{"formula": "Co2Si", "sg": "Pnma", "case": "(013) surface, ending in Co2Si over Co2Si", "xc": "DFT-r2SCAN", "surface energy per unit area [J m⁻²]": 2.08}
{"formula": "sinoite (Si2N2O)", "case": "V_Si-O_N", "xc": "DFT-r2SCAN", "remark": "O_N–v_Si can rearrange into a lower defect; v_Si(-3) may not be converged; v_Si can rearrange into a lower defect", "binding energy (isolated defects minus complex) for O_N^{+} + V_Si^{3-} -> (O_N-V_Si)^{2-} [eV]": 4.33}
{"formula": "macedonite (PbTiO3)", "case": "Co_Ti defect, in the growth that favours it most", "xc": "r2SCAN with HSE06 band edges", "formation energy with the Fermi level at midgap [eV]": 0.16}
{"formula": "TiFeRuSi", "sg": "F-43m", "case": "In on Si's site", "xc": "DFT-HSE06", "acceptor level (0/-) above Ev [eV]": 0.00, "acceptor level (0/-) below Ec [eV]": 1.37}
{"formula": "Ba3LaTe4", "sg": "Cmmm", "case": "(110) surface, ending in half a plane of Ba over 2 Te", "xc": "r2SCAN+rVV10", "mean in-plane tensile surface stress [N/m]": 0.1}
{"formula": "MgZn3S4", "sg": "P-43m", "case": "(100) surface, ending in half a plane of Zn over 2 S", "xc": "DFT-r2SCAN", "outward displacement of the outermost Zn atoms relative to the slab centre [Å]": -1.06}
{"formula": "warwickite-type MgGaO(BO3)", "case": "(1 0 2) surface plane, outermost layer MgGa, subsurface MgGaO8, from the bulk band edges", "xc": "DFT-HSE06", "ionization potential (IP) [eV]": 7.92}
{"formula": "P4ON6", "sg": "Pnnm", "case": "N vacancy, site 8h at 0.18 0.88 0.3", "xc": "r2SCAN with HSE06 band edges", "remark": "further charges may be stable", "acceptor level (0/-) above Ev [eV]": 2.92, "acceptor level (0/-) below Ec [eV]": 3.10, "double acceptor level (-/2-) above Ev [eV]": 5.20, "double acceptor level (-/2-) below Ec [eV]": 0.81, "triple acceptor level (2-/3-) above Ev [eV]": 5.35, "triple acceptor level (2-/3-) below Ec [eV]": 0.67}
{"formula": "V6GeSb", "sg": "Pm-3", "case": "(1 1 0) surface plane, outermost layer GeSb, subsurface 2 V", "xc": "DFT-r2SCAN", "workfunction [eV]": 4.65}
{"formula": "Ca5Ge3O11", "sg": "P-1", "case": "Sb_Ge defect, site 2i at 0.21 0.21 0.02", "xc": "r2SCAN with HSE06 band edges", "PL FWHM (300 K, hole capture, initial charge -1) [eV]": 0.69}
{"formula": "LaCuOS", "sg": "P4/nmm", "case": "V_La^{0} defect, La-rich", "xc": "DFT-r2SCAN", "unrelaxed E_form [eV]": 11.39}
{"formula": "Ba2WO5", "sg": "Pnma", "case": "V_O defect, site 4a at 0 0 0, in the growth that favours it most", "xc": "r2SCAN with HSE06 band edges", "remark": "further charges may be stable", "formation energy (charge +2, Fermi level at VBM) [eV]": -5.93, "formation energy (charge +1, Fermi level at VBM) [eV]": -2.47, "formation energy (charge 0, Fermi level at VBM) [eV]": 1.62}
{"formula": "La3Mn2Sb3O14", "sg": "R-3m", "case": "(10-14) surface, ending in half a plane of O over La2Sb2O6, from the bulk band edges", "xc": "r2SCAN+U", "ionization potential (IP) [eV]": 5.57}
{"formula": "In6IrO12", "sg": "R-3", "case": "(21-34) surface plane, outermost layer O, subsurface In6IrO10", "xc": "DFT-r2SCAN", "magnetic moment within the atomic spheres of the uppermost Ir atoms [μ_B]": 0.27}
{"formula": "columbite-type MgV2O6", "case": "vanadium self-interstitial", "xc": "r2SCAN with HSE06 band edges", "remark": "further charges may be stable", "transition level (5+/4+) above Ev [eV]": 2.05, "transition level (5+/4+) below Ec [eV]": 1.51, "transition level (4+/2+) above Ev [eV]": 2.40, "transition level (4+/2+) below Ec [eV]": 1.16, "double donor level (2+/+) above Ev [eV]": 2.52, "double donor level (2+/+) below Ec [eV]": 1.04}
{"formula": "Y3Pd2Si3", "sg": "Cmcm", "case": "(0 0 1) surface plane, outermost layer YSi, subsurface Y", "xc": "DFT-r2SCAN", "workfunction [eV]": 3.38}
{"formula": "CaY2S4", "sg": "Pnma", "xc": "DFT-r2SCAN", "ΔE_hull [meV atom⁻¹]": 0.0, "cohesive energy Ec [eV/atom]": 5.59, "density [g cm⁻³]": 3.46, "expt.": "density = 3.48 g/cm³ (Yb3S4 type, low-temperature modification, X-ray)"}
{"formula": "KAgHfTe2Se", "sg": "P21/m", "case": "Ni_Hf defect, in the growth that favours it most", "xc": "r2SCAN+rVV10 with HSE06 band edges", "remark": "further charges may be stable", "formation energy (charge -1, Fermi level at VBM) [eV]": 1.51, "formation energy (charge -2, Fermi level at VBM) [eV]": 1.79, "formation energy (charge -3, Fermi level at VBM) [eV]": 2.91, "formation energy (charge -4, Fermi level at VBM) [eV]": 3.97}
{"formula": "Pd3PtS4", "sg": "P42/m", "case": "(1 0 1) surface plane, outermost layer Pd, subsurface 2 S, from the bulk band edges", "xc": "DFT-r2SCAN", "EA [eV]": 5.38}
{"formula": "Ag3SiSe4", "sg": "I-42m", "case": "(1 1 0) surface plane, outermost layer Se, subsurface 2 Ag and, on the other side, outermost layer AgSiSe2, subsurface Se", "xc": "r2SCAN+rVV10", "average surface energy [J m⁻²]": 0.45, "mean tensile surface stress τ (in-plane average) [N/m]": 1.1}
{"formula": "DyAl3Cl12", "sg": "P3112", "case": "V_Cl defect, site 6c at 0.01 0.18 0.51, in the growth that favours it most", "xc": "r2SCAN+rVV10 with HSE06 band edges", "formation energy with the Fermi level at midgap [eV]": 0.95}
{"formula": "AlB2-type YB2", "case": "dilute-limit Zn incorporation", "xc": "DFT-r2SCAN", "remark": "it replaces B", "solution energy at the solubility limit [eV]": 1.72, "solute misfit volume [Å³ per solute atom]": 11.5, "strongest impurity–vacancy binding energy (vacancy on a neighbouring site) [eV]": 0.62}
{"formula": "alpha-quartz SiO2", "sg": "P3221", "case": "F on O's site next to Hf on Si's site", "xc": "DFT-r2SCAN", "transition level (+/-) above Ev [eV]": 4.30}
{"formula": "Sc6Zr2O", "sg": "C2/m", "case": "(1 0 0) surface plane, outermost layer Zr, subsurface Sc", "xc": "DFT-r2SCAN", "mean in-plane tensile surface stress [N/m]": 0.3}